Computed values

the bcc Mo Σ19 (116)[1-10] symmetric tilt grain boundary containing Hf (areal solute density 1/0.61 nm⁻²) was studied in r2SCAN (remark: only its sign was checked against measurements), where its free-surface minus interface segregation energy per solute atom (Rice-Wang, negative = embrittling), with the most stable site on either fracture surface equals 0.29 eV and its ΔW_sep (solute at its lowest-energy fracture-surface site) equals 0.08 J/m2.
Mg at the coincidence interface of W(001) with TiN(001) (one solute atom per 0.80 nm², matched at 8:9 surface cells, rotated by 45°, TiN strained by -0.2% and -0.2%) was studied in r2SCAN (remark: this method missed its lab check; an idealized interface, with no sites tried inside the TiN), where its Rice-Wang strengthening energy per solute atom (positive = strengthening, negative = embrittling), solute remaining on the TiN surface equals 1.16 eV and its areal change in work of separation caused by the solute (negative if embrittling), solute on the TiN fracture surface equals 0.23 J/m2.
interfacial Sc in the Cu(111)/N-TiN(111) coincidence interface (N-terminated TiN) (area per solute 0.66 nm², supercell with 4:3 surface cells, rotation angle 30°, in-plane strains in TiN of -2.4% and -2.4%) was studied in RPBE (remark: the same calculation in r2SCAN missed its lab check; an idealized interface, with no sites tried inside the TiN; the two sides sheared, so it depends on the coverage), where its change in ideal work of separation per segregant atom, Rice-Wang thermodynamic model, segregant on the Cu fracture surface (negative if embrittling) equals 2.28 eV.
substitutional S on the Ni site at the coincidence-site-lattice interface between Si-terminated NiSi2(111) and N-terminated TiN(111) (area per solute 0.88 nm², supercell with 7:12 surface cells, rotation angle 10.9°, in-plane strains in TiN of -2.8% and -2.8%) was studied in PBEsol (remark: the same calculation in r2SCAN missed its lab check; an idealized interface, with no sites tried inside the TiN; the fracture surfaces are metastable; the conductor would break within itself first), where its Rice-Wang strengthening energy per solute atom (positive = strengthening, negative = embrittling), solute remaining on the NiSi2 surface equals -2.15 eV.
Cu substituting for Al at the coincidence interface of RuAl(110) with N-terminated TiN(111) (area per solute 1.64 nm², supercell with 13:21 surface cells, rotation angle 11.3°, in-plane strains in TiN of 1.7% and -1.2%) was studied in RPBE (remark: the same calculation in r2SCAN missed its lab check; an idealized interface, with no sites tried inside the TiN), where its Rice-Wang strengthening energy per solute atom (positive = strengthening, negative = embrittling), solute remaining on the TiN surface equals 1.01 eV.
Zr at the Σ13 (510)[001] STGB in fcc Cu (areal solute density 1/0.98 nm⁻²) was studied in PBEsol (remark: only its sign in r2SCAN was checked against measurements), where its change in Griffith work of interfacial separation per solute atom (Rice-Wang, negative if embrittling), solute kept at the site where cleavage finds it equals 1.41 eV.
Within r2SCAN, Al3Sc (L12, Cu3Au structure type), Σ5 (310)[001] symmetric tilt GB, Ag on Al site (areal solute density 1/1.06 nm⁻²) (remark: not checked against measurements) is found to have a change in Griffith work of interfacial separation per solute atom (Rice-Wang, negative if embrittling), solute kept at the site where cleavage finds it of 0.48 eV, a change in the Griffith work of interfacial separation due to the solute (solute left at the site where cleavage finds it) of 0.07 J/m2 and a solute segregation energy to the free surface of Al3Sc, substitutional bulk reference, no migration to another surface site after cleavage (negative favours segregation) of -0.07 eV.
molybdenum at the Σ9 (114)[1-10] symmetric tilt grain boundary in fcc rhodium (areal solute density 1/1.23 nm⁻²) was studied in PBEsol (remark: only its sign in r2SCAN was checked against measurements; the fracture surfaces are metastable), where its free-surface minus interface segregation energy per solute atom (Rice-Wang, negative = embrittling), with the most stable site on either fracture surface equals -0.26 eV.
Within PBEsol, interstitial Cu at the Σ7 (21-30) twin boundary in WC-type TaN (areal solute density 1/0.90 nm⁻²) (remark: not checked against measurements; it's nearly two separate defects in one place; the fracture surfaces are metastable; the cut leaves faces that lie above the crystal's plain ones) is found to have a free-surface minus interface segregation energy per solute atom (Rice-Wang, negative = embrittling), with the most stable site on either fracture surface of -1.88 eV.
Within PBEsol, Mo at the metal/ceramic-type coincidence boundary joining Cu(111) to the Si-terminated (111) face of 3C-SiC (area per solute 0.72 nm², supercell with 13:9 surface cells, rotation angle 13.9°, in-plane strains in SiC of -1.4% and -1.4%) (remark: the same calculation in r2SCAN missed its lab check; an idealized interface, with no sites tried inside the SiC; the conductor would break within itself first; includes a transfer of charge that parted faces wouldn't have) is found to have a Rice-Wang strengthening energy per solute atom (positive = strengthening, negative = embrittling), solute remaining on the SiC surface of 0.77 eV.
interstitial B at the coincidence interface of tetragonal MoSi2(110) with TiN(001) (one solute atom per 1.06 nm², matched at 6:12 surface cells, rotated by 1.7°, TiN strained by 2.7% and -3.8%) was studied in RPBE (remark: the same calculation in r2SCAN missed its lab check; an idealized interface, with no sites tried inside the TiN), where its Rice-Wang strengthening energy per solute atom (positive = strengthening, negative = embrittling), solute remaining on the MoSi2 surface equals 0.93 eV.
Within PBEsol, H interstitial at the Al3Sc(111)/wurtzite AlN(000-1) CSL interface with N-terminated AlN (area per solute 1.16 nm², supercell with 4:13 surface cells, rotation angle 13.9°, in-plane strains in AlN of 3.2% and 3.2%) (remark: the same calculation in r2SCAN missed its lab check; an idealized interface, with no sites tried inside the AlN; on the faces it's nearly two separate defects; the conductor would break within itself first; the fracture surfaces are metastable) is found to have a Rice-Wang strengthening energy per solute atom (positive = strengthening, negative = embrittling), solute remaining on the Al3Sc surface of -0.25 eV.
Nb at the Σ3 (112)[1-10] symmetric tilt grain boundary in fcc Ir (one solute atom per 0.72 nm²) was studied in r2SCAN (remark: only its sign was checked against measurements), where its free-surface minus interface segregation energy per solute atom (Rice-Wang, negative = embrittling), with the most stable site on either fracture surface equals -0.38 eV and its ΔW_sep (solute at its lowest-energy fracture-surface site) equals -0.08 J/m2.
Within PBEsol, Cl at the coincidence interface of Ru(0001) with Ti(0001) (one solute atom per 1.01 nm², matched at 16:13 surface cells, rotated by 13.9°, Ti strained by 2.2% and 2.2%) (remark: the same calculation in r2SCAN missed its lab check; an idealized interface, with no sites tried inside the Ti; a lower structure may exist; a lower, rearranged form isn't counted; the conductor would break within itself first) is found to have a change in ideal work of separation per segregant atom, Rice-Wang thermodynamic model, segregant on the Ru fracture surface (negative if embrittling) of -4.35 eV.
S at the coincidence interface of Cu(111) with two sheets of 2H-MoS2 (area per solute 1.04 nm², supercell with 19:12 surface cells, rotation angle 6.6°, in-plane strains in MoS2 of -0.2% and -0.2%) was studied in RPBE+D4 (remark: the same calculation in r2SCAN missed its lab check; an idealized interface, with no sites tried inside the MoS2; includes a transfer of charge that parted faces wouldn't have), where its Rice-Wang strengthening energy per solute atom (positive = strengthening, negative = embrittling), solute remaining on the MoS2 surface equals 1.50 eV.
Within PBEsol, interstitial oxygen at the coincidence interface joining Si-terminated CoSi2(111) and N-terminated WC-type TaN(0001) (area per solute 0.86 nm², supercell with 7:12 surface cells, rotation angle 10.9°, in-plane strains in TaN of -2.2% and -2.2%) (remark: the same calculation in r2SCAN missed its lab check; an idealized interface, with no sites tried inside the TaN; a lower structure may exist; the clean interface may be only metastable; the fracture surfaces are metastable; a lower, rearranged form isn't counted; the conductor would break within itself first) is found to have a Rice-Wang strengthening energy per solute atom (positive = strengthening, negative = embrittling), solute remaining on the TaN surface of -0.38 eV.
Within rev-vdW-DF2, Ru_Si at the coincidence-site-lattice interface between Si-terminated CoSi2(111) and bilayer graphene (1 solute per 1.10 nm², 3:7 surface-cell coincidence, twist 10.9°, graphene strain 0.1% and 0.1%) (remark: the same calculation in r2SCAN missed its lab check; an idealized interface, with no sites tried inside the graphene) is found to have a Rice-Wang strengthening energy per solute atom (positive = strengthening, negative = embrittling), solute remaining on the CoSi2 surface of -0.05 eV.
Within RPBE, Cr at the (11-21)[1-100] symmetric tilt grain boundary in hcp Ru (one solute atom per 0.84 nm²) (remark: only its sign in r2SCAN was checked against measurements) is found to have a free-surface minus interface segregation energy per solute atom (Rice-Wang, negative = embrittling), with the most stable site on either fracture surface of -0.06 eV.
Within RPBE, solute P at the coherent Ir(111)/Ru(0001) heterointerface (solute coverage 1 atom per 0.77 nm², 1:1 coincidence cell, 0° rotation, Ru strained 0.5% and 0.5%) (remark: the same calculation in r2SCAN missed its lab check; an idealized interface, with no sites tried inside the Ru; the conductor would break within itself first) is found to have a change in ideal work of separation per segregant atom, Rice-Wang thermodynamic model, segregant on the Ir fracture surface (negative if embrittling) of -3.25 eV.
Within PBEsol, boron at the coincidence-lattice interface of copper (111) with the nitrogen-terminated (0001) face of WC-type TaN (area per solute 0.66 nm², supercell with 4:3 surface cells, rotation angle 30°, in-plane strains in TaN of -0.6% and -0.6%) (remark: the same calculation in r2SCAN missed its lab check; an idealized interface, with no sites tried inside the TaN; the fracture surfaces are metastable) is found to have a change in ideal work of separation per segregant atom, Rice-Wang thermodynamic model, segregant on the Cu fracture surface (negative if embrittling) of 1.18 eV.
Within PBEsol, interstitial H at the coincidence interface of Al-terminated θ-CuAl2(001) with Ti(0001) (solute coverage 1 atom per 1.08 nm², 3:15 coincidence cell, 15° rotation, Ti strained 0.1% and -3.6%) (remark: the same calculation in r2SCAN missed its lab check; an idealized interface, with no sites tried inside the Ti; the partner has distorted; the interface was relaxed in a higher electronic state; the conductor would break within itself first; the fracture surfaces are metastable) is found to have a change in ideal work of separation per segregant atom, Rice-Wang thermodynamic model, segregant on the Ti fracture surface (negative if embrittling) of -0.22 eV.
interfacial In in the Rh(111)/Ti-TiN(111) coincidence interface (Ti-terminated TiN) (area per solute 1.00 nm², supercell with 16:13 surface cells, rotation angle 13.9°, in-plane strains in TiN of -0.4% and -0.4%) was studied in PBEsol (remark: the same calculation in r2SCAN missed its lab check; an idealized interface, with no sites tried inside the TiN; the conductor would break within itself first), where its change in ideal work of separation per segregant atom, Rice-Wang thermodynamic model, segregant on the Rh fracture surface (negative if embrittling) equals -1.29 eV.
Cu replacing Al at the coincidence heterointerface of NiAl(110) and the Ta-terminated (0001) face of WC-prototype TaN (area per solute 1.51 nm², supercell with 13:20 surface cells, rotation angle 16.1°, in-plane strains in TaN of 1.5% and -0.6%) was studied in PBEsol (remark: the same calculation in r2SCAN missed its lab check; an idealized interface, with no sites tried inside the TaN; the conductor would break within itself first), where its Rice-Wang strengthening energy per solute atom (positive = strengthening, negative = embrittling), solute remaining on the NiAl surface equals 0.65 eV.
a W_Si substitutional defect at the Σ5 (310)[001] symmetric tilt GB in CoSi2 (fluorite) (areal solute density 1/0.89 nm⁻²) was studied in RPBE (remark: not checked against measurements; the fracture surfaces are metastable; the host has moments that may be an artifact), where its change in Griffith work of interfacial separation per solute atom (Rice-Wang, negative if embrittling), solute kept at the site where cleavage finds it equals 0.87 eV.